First-principles data

Al9YCa2 (R-3m, rhombohedral), Ca_Al^× (site 2 of 3), calculated in a cell of 48 atoms by DFT-HSE06 → density of states N(E) averaged over approximately EF ± 0.4 eV 0.350 states/eV per atom
Au2ScMg (P6_3/mmc, hexagonal), V_Au^×, calculated in a cell of 32 atoms by DFT-PBEsol → density of states N(E) averaged over approximately EF ± 0.4 eV 0.574 states/eV per atom
Au3MgBa2Ge4 (P-4m2, tetragonal), Ga_Ge (site 1 of 3), 1 out of 16 by DFT-PBEsol → density of states N(E) averaged over approximately EF ± 0.4 eV 0.378 states/eV per atom
In2Pt9W (P4/mmm, tetragonal) by DFT-PBEsol → density of states N(E) averaged over approximately EF ± 0.4 eV 0.521 states/eV per atom, Hill-averaged shear modulus GH 87.43 GPa, Hill Young's modulus EH 234.4 GPa, C11 337.2 GPa, C12 209.7 GPa, C13 197.7 GPa